First-principles data

We ran r2SCAN on Na2CsSb in R3m and found that its ΔHf is -0.54 eV per atom.
We ran PET-MAD-S 1.6 (machine-learned potential) on Ta4Cu3 in P6/mmm and found that its ΔHf is 0.02 eV per atom.
We ran RPA@r2SCAN on Ni2In2Sb in P-3m1 and found that its ΔHf is -0.13 eV per atom.
We ran PBEsol on NiTa2 in P4/nmm and found that its ΔHf is -0.15 eV per atom.
When ScCu4Au in F-43m is calculated with r2SCAN, the ΔHf is -0.33 eV per atom.
We ran optB86b-vdW on HfAuZn2 in F-43m and found that its ΔHf is -0.30 eV per atom.
We ran MACE-MPA-0 (machine-learned potential) on ZnAu2Pt in I-4m2 and found that its ΔHf is -0.19 eV per atom.
When InZnZr2 in Cmmm is calculated with MS0, the ΔHf is -0.36 eV per atom.
When Cu2ZnAu6 in P-1 is calculated with r2SCAN, the ΔHf is -0.10 eV per atom.
We ran PBEsol on NbCrBa2S4O2 in I4/mmm (remark: not the ground state) and found that its ΔHf is -1.81 eV per atom.
When CoCu5 in P4/mmm is calculated with r2SCAN, the ΔHf is 0.06 eV per atom.
When Ga2Au3Sr in P6/mmm is calculated with r2SCAN, the ΔHf is -0.49 eV per atom.
We ran PET-OMAD-S (machine-learned potential) on B4NP2As in Pmm2 and found that its ΔHf is -0.19 eV per atom.
We ran HSE06 on AlCuIr2 in P4mm and found that its ΔHf is -0.26 eV per atom.
When BiTlMg in F-43m is calculated with WC, the ΔHf is -0.11 eV per atom.
When Ge5SSe2Te2 in R3m is calculated with PET-OMAD-S (machine-learned potential), the ΔHf is -0.18 eV per atom.
When Zr2ZnN in R3m is calculated with r2SCAN, the ΔHf is -1.04 eV per atom.
We ran PBEsol on Cu4PtTa in F-43m and found that its ΔHf is -0.19 eV per atom.
We ran PBEsol+D3(BJ) on Ca3W2O9 in R-3m and found that its ΔHf is -2.72 eV per atom.
When Al10TiW in P312 is calculated with r2SCAN+rVV10, the ΔHf is -0.19 eV per atom.
When CuAuLa2Ge2 in P-6m2 is calculated with SOGGA, the ΔHf is -0.77 eV per atom.
We ran r2SCAN+SOC on ZnAuZrMg in F-43m and found that its ΔHf is -0.49 eV per atom.
We ran TM on RuLaP in P6_3/mmc and found that its ΔHf is -0.92 eV per atom.
We ran PET-MAD-S 1.6 (machine-learned potential) on TiAg2Cl6 in R-3 and found that its ΔHf is -1.29 eV per atom.